Computed values

BaSr2RuO5 [Immm] was studied in r2SCAN meta-GGA, where its average partial charge on barium by Bader partitioning equals 1.56 e, its average partial charge on strontium by Bader partitioning equals 1.55 e, its average partial charge on ruthenium by Bader partitioning equals 1.78 e and its average partial charge on oxygen by Bader partitioning equals -1.29 e.
Within r2SCAN+rVV10, NaLiCu2I4 [I-42m] is found to have a first-neighbor distance r(Cu–I) of 2.62 Å, a first-neighbor distance r(Li–I) of 2.74 Å and a first-neighbor distance r(Na–I) of 2.97 Å.